rev-vdW-DF2 gives ScBr3(ads) on the mixed Sc–Si termination of ScSi(010) (unit cell edges c < a < b) (remark: the program warned about an electronic state) a smallest bond length between Sc of the adsorbate and Si of the surface of 2.62 Å, a shortest bond from adsorbate Sc to surface Sc of 3.25 Å, a smallest bond length between Br of the adsorbate and Sc of the surface of 2.72 Å and a scandium–bromine bond length in the adsorbate of 2.59 Å.